r²SCAN run on hexagonal Zr3AsSe3 in No. 176 finished: spin polarization of the current (negative for minority spin) = 0.0 %, minimum plasma frequency over all directions = 1.38 eV, intraband plasma frequency maximised over crystal directions = 2.43 eV, resistivity × mean free path (ρλ) = 39.0 10⁻¹⁶ Ω m², ρ × λ (best axis) = 20.7 10⁻¹⁶ Ω m², worst-axis ρλ product = 70.3 10⁻¹⁶ Ω m²
r²SCAN run on KSnAs in P63mc finished: density = 4.06 g/cm³
Boltzmann equation in PET-MAD (on a structure that the potential relaxed and DFT didn't) run on monoclinic Rb2LuScO4 in No. 10, temperature: 300 finished: cutoff MFP giving half of the total lattice thermal conductivity at 300 K by the BTE with a machine-learned force field = 21.1 nm
r²SCAN+rVV10 run on rhombohedral K3Cu3Sb2 in No. 166 finished: volume per atom = 27.4 Å3/atom
r²SCAN run on TaH2 in Pnma finished: density = 13.39 g/cm³, signed distance to the hull of all other phases (positive above) = 84 meV/atom, cohesive energy of the solid = 4.26 eV per atom, total density of states (TDOS) at EF = 0.26 per eV per atom
r²SCAN+rVV10 run on monoclinic SiB3N3H4 in No. 8 finished: magnetic moment per atom = 0.00 μB/atom
linear response in r²SCAN run on ε-Au3In finished: λep (r2SCAN) = 0.61
HSE run on cubic LiBH3 in No. 205 finished: theoretical energy gap = 7.19 eV
r²SCAN run on tetragonal Cs2PdI2Cl4 in No. 139 finished: average electron effective mass = 0.25 m_0
r²SCAN+rVV10 run on RbHI2 in I4/mcm finished: density = 3.88 g/cm³, signed distance to the hull of all other phases (positive above) = 9 meV/atom, cohesive energy of the solid = 2.37 eV per atom
r²SCAN run on monoclinic CaLa2O3Te in No. 12 finished: density = 5.52 g/cm³, signed distance to the hull of all other phases (positive above) = 76 meV/atom, cohesive energy of the solid = 6.17 eV per atom
the Bethe-Salpeter equation (on r²SCAN's bands) run on triclinic C6H6N4 in No. 2 finished: Eb^BSE (lowest singlet exciton) = 1.456 eV, energy of the first bright exciton relative to the lowest singlet exciton = 0.000 meV, total oscillator strength of the lowest bright exciton = 5.68 per nm³, first bright exciton's oscillator strength in its most strongly absorbed polarisation = 17.0 per nm³, singlet-triplet splitting of the lowest excitons = 1235.4 meV